We ran PBEsol on tetragonal VNi6Si (vanadium nickel silicide) [No. 123] and found that its elastic stiffness constant C44 is 146.2 GPa and its νH is 0.297.
When trigonal HfTiN (hafnium titanium nitride) [No. 156] is calculated with PBEsol, the density of states within about 0.4 eV of the Fermi energy is 0.775 states/eV per atom.
We ran r²SCAN on a neutral Au vacancy in PtPdAuBi [F-43m] (32-atom cell, from the pure elements) (remark: doubtful: it includes the strain energy of another functional's geometry) and found that its ΔEf is 0.35 eV.
When orthorhombic Ir-Cu-Pd compound Ir4Cu3Pd [No. 21] is calculated with r²SCAN, the speed of sound (shear waves, polycrystal) is 2.478 km s⁻¹ and the θD from elastic constants is 348.8 K.
When the (100) surface of orthorhombic Cl2 H2 Mg1 O1 [No. 62] (4.4 Å slab) is calculated with N12-SX, the IP is 8.08 eV.
We ran r²SCAN on a neutral Hg-on-Zn antisite (site 4 of 4) in Hg2Zn4STe5 [Cm] (36-atom cell) and found that its largest displacement of a host atom is 0.176 Å.
We ran r²SCAN on monoclinic Li3AlGa2O6 (lithium aluminum gallium oxide) [No. 8] and found that its average distance between Al and its 4 nearest neighbours is 1.798 Å and its average distance between Ga and its 4 nearest neighbours is 1.892 Å.
When a Sc substitutional on Ca (site 3 of 3) in CaGeO3 wollastonite (substitution level 1/6) is calculated with HSE06, the energy of substitution is 1.29 eV.